Al2W2Nb3Ti (#107) by LDA (VWN) -> density of states within about 0.4 eV of the Fermi level 0.664 states/eV per atom
In2AlAs2Sb (Cm) by HSE06 -> volume 28.4 Å³/atom
Cd2RbCsP2 (#99), +0.8% biaxial strain in the (001) plane by LDA -> calculated band gap 0.30 eV
InAlCd4Sr2Si2 (#5), at 0.5 GPa by HISS -> density of states within about 0.2 eV of the Fermi level 0.184 states/eV per atom